{"compound": "monoclinic ZrO2", "system": "substitutional C on the O site adjacent to substitutional Sc on the Zr site (CO–ScZr), charge 0, spin 1/2, on the O site with 3 Zr at a mean 2.09 Å, about C1 symmetry, nucleus: O with 3 Zr at 2.01 to 2.11 Å, 2.82 Å from the atom with the most spin", "method": "DD-PBE0 on HSE06 geometries", "remark": "this charge is never the stable one", "isotropic hyperfine parameter a for ¹⁷O [MHz]": -6.74, "¹⁷O anisotropic hfi parameter (A∥ − a)/2 [MHz]": -2.40, "¹⁷O quadrupole coupling constant [MHz]": 0.88, "N↑ − N↓ in the atom's Voronoi cell [electrons]": 0.014}
{"compound": "Nb at the Cu(111)/TiN(111) coincidence interface with Ti-terminated TiN", "system": "one impurity atom per 0.66 nm², near-coincidence match of 4:3 surface cells, in-plane rotation 30°, misfit accommodated by straining TiN -2.4% and -2.4%", "method": "GGA-PBEsol", "remark": "not checked against measurements; an idealized interface, with no sites tried inside the TiN", "E_seg at the most favorable segregation site, relative to a substitutional site in bulk Cu (negative if bound) [eV]": -0.54}